Computed values

Q: What does DFT (r2SCAN) give for trigonal InSiCN (space group P3m1)?
A: The lowest optical phonon at the zone centre (negative if imaginary) is 164.2 cm⁻¹, the mean lattice thermal conductivity at 300 K is 118.6 W/(m K), the lattice thermal conductivity across the c axis at 300 K is 131.0 W/(m K) and the mean lattice thermal conductivity at 300 K with a single isotope of each element is 122.5 W/(m K).

Task: estimate the PET-MAD-S 1.6 (machine-learned potential) result for InGaAl2N3Sb (space group Pm).
Answer: lowest optical phonon at the zone centre (negative if imaginary) -29.62 cm⁻¹

Task: estimate the DFT-PBEsol result for trigonal Ga2AlPSb2 (space group P3m1) (+2% (10-10) biaxial strain, out-of-plane dimension fixed).
Answer: lowest optical phonon at the zone centre (negative if imaginary) 44.95 cm⁻¹

Task: estimate the DFT-PBEsol result for InAlPAs (space group Pmm2) (+1.5% uniaxial strain along [001]).
Answer: lowest optical phonon at the zone centre (negative if imaginary) 45.59 cm⁻¹

Q: What does DFT-PBEsol give for trigonal KCaBiI6 (space group P312)?
A: The lowest optical phonon at the zone centre (negative if imaginary) is 13.16 cm⁻¹, the mean electronic relative permittivity is 4.250, the long-wavelength refractive index (mean over directions) is 2.061 and the birefringence (extraordinary less ordinary index) is -0.130.

Q: What does DFT-PBEsol give for tetragonal NaIn3P2Te2 (space group P-4m2)?
A: The lowest optical phonon at the zone centre (negative if imaginary) is 20.32 cm⁻¹.

Task: estimate the Stillinger-Weber (force field) result for Cd4SSe2Te (space group P-4m2).
Answer: lowest optical phonon at the zone centre (negative if imaginary) 61.85 cm⁻¹

Q: What does DFT (r2SCAN) give for chalcopyrite copper indium disulfide (space group I-42d) (-1% biaxial strain parallel to (100))?
A: The lowest optical phonon at the zone centre (negative if imaginary) is 70.86 cm⁻¹.

Q: What does hybrid DFT (HSE06) give for cubic TiV2Ru (space group F-43m) (external pressure of 6 GPa)?
A: The lowest optical phonon at the zone centre (negative if imaginary) is 222.4 cm⁻¹.

Q: What does DFT (r2SCAN) give for BeZn2Se3 (space group P3m1)?
A: The lowest optical phonon at the zone centre (negative if imaginary) is 52.29 cm⁻¹, the mean lattice thermal conductivity at 300 K is 16.93 W/(m K), the lattice thermal conductivity across the c axis at 300 K is 17.68 W/(m K), the lattice thermal conductivity along the c axis at 300 K is 15.45 W/(m K) and the mean lattice thermal conductivity at 300 K with a single isotope of each element is 17.94 W/(m K).

Q: What does PET-OMat-S (machine-learned potential) give for tetragonal MgGa2Te4 (space group I-4)?
A: The lowest optical phonon at the zone centre (negative if imaginary) is 55.83 cm⁻¹, the mean lattice thermal conductivity at 300 K is 3.253 W/(m K), the lattice thermal conductivity across the c axis at 300 K is 2.901 W/(m K), the lattice thermal conductivity along the c axis at 300 K is 3.957 W/(m K) and the mean lattice thermal conductivity at 300 K with a single isotope of each element is 3.317 W/(m K).

Task: estimate the rVV10 result for Sn2SSeTe2 (space group Pm) (remark: doubtful: it relaxed to a cell whose proportions differ from the given one's by over 8%).
Answer: lowest optical phonon at the zone centre (negative if imaginary) 46.12 cm⁻¹

Task: estimate the DFT-PBEsol result for rhombohedral titanium tin carbide (space group R3m) (in the unit cell of Ti2GaC).
Answer: lowest optical phonon at the zone centre (negative if imaginary) 120.3 cm⁻¹

Q: What does DFT (r2SCAN) give for monoclinic RaN2 (space group C2/c)?
A: The lowest optical phonon at the zone centre (negative if imaginary) is 66.12 cm⁻¹.

Q: What does SevenNet-l3i5 (machine-learned potential) give for TiIrCu (space group Cmcm) (on the lattice of TiCoCu)?
A: The lowest optical phonon at the zone centre (negative if imaginary) is 56.07 cm⁻¹.

Task: estimate the hybrid DFT (HSE06) result for orthorhombic CoBiSe (space group Pmn21).
Answer: lowest optical phonon at the zone centre (negative if imaginary) 88.79 cm⁻¹